r2SCAN gives F<sub>6</sub>MgRu (R-3, No. 148) an energy of formation of -2.68 eV per atom.
r2SCAN predicts that Sc2Ru3Sn (P-3m1) has a field gradient Vzz (Sc) of 0.74 ×10²¹ V/m², a field gradient's asymmetry (Sc) of 0.00, a quadrupole coupling size (Sc) of 3.93 MHz, a highest NQR line (Sc) of 0.843 MHz, a field gradient Vzz (Sn) of -4.17 ×10²¹ V/m² and a field gradient's asymmetry (Sn) of 0.00.
r2SCAN+U predicts that Rb3UO4 (Cmmm) has an electron density of states mass of 0.84 m_e, an effective density of conduction states at 300 K of 1.9e+19 per cm³, a distance to the next conduction band of its spin of 0.25 eV, a hole density of states mass of 28 m_e, an effective density of valence states at 300 K of 3.8e+21 per cm³ and a distance to the next valence band of its spin of 1.12 eV.
r2SCAN + spin-orbit coupling predicts that Ca<sub>2</sub>Na<sub>3</sub>NbS<sub>6</sub> (C2/m, No. 12) has a valence split off energy of 0.10 eV, a valence spin splitting of 0.00 meV, a valence spin splitting coefficient α of 0.00 eV Å, a conduction spin splitting of 0.00 meV and a conduction spin splitting coefficient α of 0.00 eV Å.
r2SCAN predicts that NbCoRuRh (Pmmm) has a shear modulus of 117 GPa, a Young's modulus of 301 GPa, a Poisson ratio of 0.29, a density of 10.7 g/cm³, a hydrostatic bulk modulus of 237 GPa and a universal anisotropy index of 1.0.
r2SCAN+rVV10 shifted to the HSE06 gap gives Br<sub>8</sub>Ga<sub>2</sub>KLi (R-3, No. 148) a refractive index at long wavelengths of 1.84, an electronic permittivity of 3.40, a refractive index at 589 nm of 1.89, a birefringence at long wavelengths of 0.020, a birefringence at 589 nm of 0.023 and a Abbe number of 29.
r2SCAN+rVV10 shifted to the HSE06 gap predicts that Al<sub>3</sub>Cl<sub>12</sub>Ho (P3<sub>1</sub>12, No. 151) has a refractive index at long wavelengths of 1.63, an electronic permittivity of 2.66, a refractive index at 589 nm of 1.65, a birefringence at long wavelengths of 0.009, a birefringence at 589 nm of 0.010 and a Abbe number of 48.
r2SCAN gives PPd<sub>6</sub> (P2<sub>1</sub>/c, No. 14) an interband ε2 (3 eV) of 11 and an interband ε2 (5 eV) of 5.2.
r2SCAN+rVV10 gives C<sub>24</sub>H<sub>16</sub>FeN<sub>10</sub>Se<sub>2</sub> (P-1, No. 2) a volume of 10.7 Å³ per atom.
r2SCAN gives Pd<sub>2</sub>PtSn<sub>8</sub> (P-1, No. 2) a volume of 24.8 Å³ per atom.
r2SCAN+rVV10 predicts that tetragonal BiOI (P4/nmm) has a field gradient Vzz (Bi) of -9.05 ×10²¹ V/m², a field gradient's asymmetry (Bi) of 0.00, a quadrupole coupling size (Bi) of 92.3 MHz, a highest NQR line (Bi) of 15.4 MHz, a field gradient Vzz (O) of -1.21 ×10²¹ V/m² and a field gradient's asymmetry (O) of 0.00.
r2SCAN predicts that Ca<sub>3</sub>N<sub>3</sub>Ru (P6<sub>3</sub>/m, No. 176) has a log moment slope with log volume of 1.64 and a hydrostatic bulk modulus of 84.1 GPa.